Computed values

SrPt4Si4 in I4/m
functional: r²SCAN
unscreened plasma energy of free electrons: 2.85 eV
lowest plasmon: 17.44 eV
sunlight absorbed by an opaque piece: 58 %
daylight through a 10 nm film: 33 %
width of hyperbolic range: 0.00 eV
mean interband ε2 from 800 to 2500 nm: 9.4

Y8Bi3AsTe4 in R-3m
functional: r2SCAN+rVV10
unscreened plasma energy of free electrons: 3.64 eV
least unscreened plasma energy over polarisations: 3.59 eV
lowest plasmon: 15.57 eV
sunlight absorbed by an opaque piece: 61 %
daylight through a 10 nm film: 49 %
width of hyperbolic range: 0.00 eV

Mo4BeB3 in Pmm2
functional: r²SCAN
unscreened plasma energy of free electrons: 5.70 eV
least unscreened plasma energy over polarisations: 5.10 eV
plasmonic quality −ε1/ε2 at 633 nm: 0.12
sunlight absorbed by an opaque piece: 39 %
daylight through a 10 nm film: 26 %
width of hyperbolic range: 0.00 eV

Ti6BBi2 in P-62m
functional: r²SCAN
unscreened plasma energy of free electrons: 1.51 eV
least unscreened plasma energy over polarisations: 1.11 eV
lowest plasmon: 17.82 eV
plasmonic quality −ε1/ε2 at 633 nm: 0.07
sunlight absorbed by an opaque piece: 46 %
daylight through a 10 nm film: 30 %

Ba4TiNb3O12 in Im-3m
functional: r2SCAN+U
unscreened plasma energy of free electrons: 4.01 eV
lowest plasmon: 1.88 eV
width of clear window above plasmon: 2.49 eV
sunlight absorbed by an opaque piece: 50 %
daylight through a 10 nm film: 98 %
mean interband ε2 from 800 to 2500 nm: 0.57

SrSc4Pt5 in P4/mmm
functional: r²SCAN
unscreened plasma energy of free electrons: 5.39 eV
least unscreened plasma energy over polarisations: 2.65 eV
lowest plasmon: 11.74 eV
plasmonic quality −ε1/ε2 at 633 nm: 0.97
sunlight absorbed by an opaque piece: 35 %
daylight through a 10 nm film: 46 %

Cr3Ni in Cmmm
functional: r²SCAN
unscreened plasma energy of free electrons: 2.79 eV
least unscreened plasma energy over polarisations: 2.38 eV
lowest plasmon: 12.48 eV
sunlight absorbed by an opaque piece: 44 %
daylight through a 10 nm film: 16 %
width of hyperbolic range: 0.00 eV

AgAuSn4 in I-4m2
functional: r²SCAN
unscreened plasma energy of free electrons: 7.37 eV
lowest plasmon: 12.93 eV
plasmonic quality −ε1/ε2 at 633 nm: 1.7
sunlight absorbed by an opaque piece: 15 %
daylight through a 10 nm film: 16 %
width of hyperbolic range: 0.00 eV

Ta4PtSi in P4/mcc
functional: r²SCAN
unscreened plasma energy of free electrons: 2.72 eV
least unscreened plasma energy over polarisations: 2.48 eV
lowest plasmon: 18.43 eV
sunlight absorbed by an opaque piece: 43 %
daylight through a 10 nm film: 17 %
width of hyperbolic range: 0.00 eV

Ba3Pd4Ge2 in C2/m
functional: r²SCAN
unscreened plasma energy of free electrons: 3.22 eV
least unscreened plasma energy over polarisations: 1.23 eV
lowest plasmon: 9.93 eV
sunlight absorbed by an opaque piece: 47 %
daylight through a 10 nm film: 38 %
width of hyperbolic range: 0.48 eV

ScNiCuAl in F-43m
functional: r²SCAN
unscreened plasma energy of free electrons: 4.98 eV
lowest plasmon: 15.05 eV
plasmonic quality −ε1/ε2 at 633 nm: 0.33
sunlight absorbed by an opaque piece: 40 %
daylight through a 10 nm film: 39 %
mean interband ε2 from 800 to 2500 nm: 35

LaPdBi2 in P4/nmm
functional: r2SCAN+rVV10
unscreened plasma energy of free electrons: 4.16 eV
least unscreened plasma energy over polarisations: 2.53 eV
lowest plasmon: 12.30 eV
sunlight absorbed by an opaque piece: 41 %
daylight through a 10 nm film: 34 %
width of hyperbolic range: 0.00 eV

Y4Pd12Zn in Im-3m
functional: r²SCAN
unscreened plasma energy of free electrons: 3.14 eV
lowest plasmon: 9.55 eV
sunlight absorbed by an opaque piece: 46 %
daylight through a 10 nm film: 16 %
mean interband ε2 from 800 to 2500 nm: 14

HfNbMo4 in F-43m
functional: r²SCAN
unscreened plasma energy of free electrons: 4.70 eV
lowest plasmon: 20.68 eV
sunlight absorbed by an opaque piece: 37 %
daylight through a 10 nm film: 10 %
mean interband ε2 from 800 to 2500 nm: 35

LaAg in Pnma
functional: r²SCAN
unscreened plasma energy of free electrons: 2.48 eV
least unscreened plasma energy over polarisations: 2.24 eV
lowest plasmon: 4.99 eV
width of clear window above plasmon: 0.00 eV
plasmonic quality −ε1/ε2 at 633 nm: 0.71
sunlight absorbed by an opaque piece: 38 %

La2IrZnC in P4/mmm
functional: r²SCAN
unscreened plasma energy of free electrons: 4.29 eV
least unscreened plasma energy over polarisations: 4.06 eV
lowest plasmon: 8.14 eV
plasmonic quality −ε1/ε2 at 633 nm: 0.48
sunlight absorbed by an opaque piece: 41 %
daylight through a 10 nm film: 34 %